First-principles data

We ran r²SCAN with HSE06 band edges on N on O's site in BiSnSbO6 in P312 (in the growth that favours it most) and found that its defect formation energy with EF halfway between the VBM and CBM is 2.80 eV.